First-principles data

[PET-OMAD-S (machine-learned potential)] MgZn5S2Se4 [Cm]: E_f = -0.81 eV atom⁻¹